Compound  Case  Theory  Remark  Result
(101) face of alpha-cristobalite SiO2 carrying 4.9 hydroxyls per square nanometre as single silanols  Zr atom (in C4H14N3Zr; bonded to 3 N, and to 2 O of the surface) of the adsorbed product of the step O-Zr(NMe2)3* + NH3 → O-Zr(NH2)(NMe2)2* + HNMe2 (earlier: Zr(NMe2)4 binds at O-H and loses NMe2 as HNMe2), θ = 0.61 nm⁻²  r²SCAN+rVV10  the product may have lower forms  shortest bond length Zr-N 2.03 Å; longest bond length Zr-N 2.13 Å; shortest bond length Zr-O (to the surface) 2.00 Å; longest bond length Zr-O (to the surface) 2.56 Å; height above the adsorbate-free surface's top heavy atom 1.4 Å
Ir(111), with a quarter layer of O in fcc hollows (2×2)  Zr atom (bonded to 3 N and 5 C, and to O of the surface) of intact adsorbed ZrCp(NMe2)3, coverage 0.98 per nm²  r²SCAN+rVV10  -  shortest bond length Zr-N 2.11 Å; longest bond length Zr-N 2.22 Å; shortest bond length Zr-C 2.51 Å; longest bond length Zr-C 2.58 Å; bond length Zr-O (to the surface) 2.29 Å; height above the adsorbate-free surface's top heavy atom 2.5 Å